Calculated properties

Crystal; System; Theory; Remark; Ir-F bond length in the transition state (breaking bond) [angstrom]; abs(ν_imag) at the TS, rigid slab [cm⁻¹]; net Bader charge of the adsorbate at the transition state [e]; ΔZPE‡ (forward) [eV]
IrF6* dissociation to IrF5* and F* on the Al/Ir-terminated IrAl(110) surface at a preadsorbed H coverage of 7.8 nm⁻²; 1.02 nm² cell; rev-vdW-DF2; the layer rearranges into a higher form than its reference, and a lower one may exist; 2.38; 16; -2.39; -0.01